clean Ge(001)-2×1, strained by −3.0% in its plane, neutral Pb atom on Ge's site, 1.20 nm² cell; HSE06-D3(BJ)//r2SCAN+rVV10 (remark: r2SCAN+rVV10 missed its lab check; includes a rearrangement of the surface); segregation energy from layer 9 to layer 2, negative if favorable: -0.41 eV; ΔE<sub>seg</sub> (L9 → L3, sub-dimer-row site), <0 favourable: -0.22 eV; segregation energy from the ninth to the fourth atomic layer (under a dimer row), negative if favourable: 0.06 eV